Computed values

* Nb3V8Ru (R3m): DFT (PBEsol) DOS near E_F (about ±0.4 eV) 0.917 states/eV per atom, shear modulus (VRH average) 71.55 GPa, E_VRH 192.5 GPa, single-crystal elastic constant C11 303.0 GPa, single-crystal elastic constant C12 158.4 GPa, single-crystal elastic constant C13 161.1 GPa
* V13Pd3 (Amm2), neutral V vacancy (site 4 of 7), 32-atom cell: DFT (r2SCAN) (remark: doubtful: a label or description may not fit the structure that was computed) average outward relaxation of the first-neighbor shell around the defect -0.035 Å
* Ba2LaRhO6 (Fm-3m), (110) surface, 12.0 Å film: BLYP magnetization M 0.20 Bohr magnetons per atom
* Zr3Ti5Au2Ag2 (Imm2, orthorhombic): PET-OMat-S (machine-learned potential) v_t (polycrystal) 2.251 km s⁻¹, Debye temperature from elastic constants 282.1 K
* Ag3Al (C2/m, monoclinic), Pb_Al defect, 1 in 8: DFT-LDA DOS near E_F (about ±0.4 eV) 0.291 states/eV per atom
* Zr2TiVS8 (P-3m1, trigonal), neutral v_S defect (site 1 of 4), 36-atom cell: rVV10 cell spin magnetic moment 5 Bohr magnetons, largest local spin magnetic moment μ_spin 1.157 Bohr magnetons
* Nb4AlC2P (11-20) surface (P-6m2, hexagonal), 6.4 Å film: BEEF-vdW DOS near E_F (about ±0.2 eV) 0.690 states/eV per atom
* Hg3Mg2S4Se (Imm2, orthorhombic): DFT (r2SCAN) mass density 6.937 g cm⁻³, mean nearest-neighbour distance 2.673 Å, cell parameter a 3.871 Å, b lattice parameter 5.403 Å, lattice constant c 19.63 Å, average bond length from Hg to its 6 closest atoms 2.773 Å
* Sc6As2S (110) surface (C2/m, monoclinic), 7.0 Å film: optPBE-vdW DOS near E_F (about ±0.2 eV) 1.536 states/eV per atom
* Nb3In (Pm-3n), Cr substituting for Nb, 1 in 24: HSE03 DOS near E_F (about ±0.4 eV) 0.878 states/eV per atom, spin polarization P close to the Fermi level -1.47 %, largest local spin magnetic moment μ_spin 3.844 Bohr magnetons
* La4Au3Ag (Pm), Ba substituting for La (site 4 of 4), 1 in 16: DFT (r2SCAN) substitution energy 0.51 eV
* Mn2CoSb (F-43m): PBEsol+SOC DOS near E_F (about ±0.2 eV) 0.790 states/eV per atom, largest local spin magnetic moment μ_spin 2.929 Bohr magnetons, largest absolute orbital contribution to an atom's magnetic moment 0.036 Bohr magnetons